Calculated properties

Formula & Space group & System & Theory & Remark & Result \\
\hline
cubic diamond (carbon) & - & point defect Mg_{C}, net magnetization 2 μB (q = 0), 1 μB (q = -1) & r2SCAN & such values missed their lab check & E_rel (q = 0, from the q = -1 geometry) 0.04 eV; Huang–Rhys factor for lattice relaxation after the charge-state change -1 → 0, evaluated in charge state 0 0.48; effective phonon energy ħΩ in charge state 0, along the 0/-1 configuration coordinate 77 meV; E_rel (q = -1, from the q = 0 geometry) 0.07 eV; Huang–Rhys factor for lattice relaxation after the charge-state change 0 → -1, evaluated in charge state -1 0.86; effective phonon energy ħΩ in charge state -1, along the 0/-1 configuration coordinate 82 meV \\
monoclinic hafnium oxide & P2_1/c, no. 14 & nearest-neighbor C_{O}–Si_{Hf} pair, O site in a shell of 4 Hf, mean radius 2.20 Å, charge states 0 and -1 with net moments of 0 μB and 1 μB respectively & HISS & it has rearranged away from the named sites; one charge is never the lowest (negative U); a lower electronic state was found; from an extrapolated curve; such values missed their lab check & E_rel (q = -1, from the q = 0 geometry) 3.17 eV \\
wurtzite gallium nitride & P6_3mc, no. 186 & nearest-neighbor P_{N}–V_{Ga} pair, net magnetization 0 μB (q = -1), 1 μB (q = -2) & HISS & the same atoms are lower as another defect; a lower electronic state was found; such values missed their lab check & E_rel (q = -1, from the q = -2 geometry) 0.96 eV; Huang–Rhys factor for lattice relaxation after the charge-state change -2 → -1, evaluated in charge state -1 20; effective phonon energy ħΩ in charge state -1, along the -1/-2 configuration coordinate 45 meV; E_rel (q = -2, from the q = -1 geometry) 1.57 eV; Huang–Rhys factor for lattice relaxation after the charge-state change -1 → -2, evaluated in charge state -2 51; effective phonon energy ħΩ in charge state -2, along the -1/-2 configuration coordinate 29 meV \\
low quartz (silica) & - & nearest-neighbor F_{O}–Hf_{Si} pair, net magnetization 1 μB (q = 0), 0 μB (q = -1), metastable geometry for q = 0 & HISS & one charge is never the lowest (negative U); it has rearranged away from the named sites; such values missed their lab check & E_rel (q = 0, from the q = -1 geometry) 2.04 eV; E_rel (q = -1, from the q = 0 geometry) 3.37 eV \\
wurtzite aluminum nitride & - & point defect Cr_{Al}, net magnetization 2 μB (q = +1), 3 μB (q = 0) & HISS & such values missed their lab check & E_rel (q = +1, from the q = 0 geometry) 0.96 eV; Huang–Rhys factor for lattice relaxation after the charge-state change 0 → +1, evaluated in charge state +1 12; effective phonon energy ħΩ in charge state +1, along the +1/0 configuration coordinate 77 meV; E_rel (q = 0, from the q = +1 geometry) 1.01 eV; Huang–Rhys factor for lattice relaxation after the charge-state change +1 → 0, evaluated in charge state 0 13; effective phonon energy ħΩ in charge state 0, along the +1/0 configuration coordinate 73 meV \\
baddeleyite (zirconia) & - & point defect As_{O}, O site in a shell of 3 Zr, mean radius 2.09 Å, charge states +2 and +1 with net moments of 1 μB and 0 μB respectively & DD-r²SCAN & it has rearranged away from the named sites; one charge is never the lowest (negative U); such values missed their lab check & E_rel (q = +2, from the q = +1 geometry) 1.10 eV; Huang–Rhys factor for lattice relaxation after the charge-state change +1 → +2, evaluated in charge state +2 26; effective phonon energy ħΩ in charge state +2, along the +2/+1 configuration coordinate 36 meV; E_rel (q = +1, from the q = +2 geometry) 0.93 eV; Huang–Rhys factor for lattice relaxation after the charge-state change +2 → +1, evaluated in charge state +1 29; effective phonon energy ħΩ in charge state +1, along the +2/+1 configuration coordinate 25 meV \\
4H-silicon carbide & - & nearest-neighbor Mg_{Si}–V_{Si} pair, both on k sites of Si, spin moment 0 μB in charge state 0 and 1 μB in charge state -1, metastable in charge state -1 & r2SCAN & the same atoms are lower as another defect; the spin is unsure; may be a broken-symmetry spin state; such values missed their lab check & E_rel (q = 0, from the q = -1 geometry) 0.35 eV; Huang–Rhys factor for lattice relaxation after the charge-state change -1 → 0, evaluated in charge state 0 5.3; effective phonon energy ħΩ in charge state 0, along the 0/-1 configuration coordinate 57 meV; E_rel (q = -1, from the q = 0 geometry) 0.31 eV; Huang–Rhys factor for lattice relaxation after the charge-state change 0 → -1, evaluated in charge state -1 4.8; effective phonon energy ħΩ in charge state -1, along the 0/-1 configuration coordinate 54 meV \\
monoclinic gallium oxide & - & point defect Zn_{Ga}, Ga sublattice position coordinated by 4 O atoms, mean separation 1.84 Å, total spin magnetization 2 μB (charge state +1), 1 μB (charge state 0), metastable state of the 0 defect & HSE06 & from an extrapolated curve; such values missed their lab check & E_rel (q = +1, from the q = 0 geometry) 1.01 eV; Huang–Rhys factor for lattice relaxation after the charge-state change 0 → +1, evaluated in charge state +1 25 \\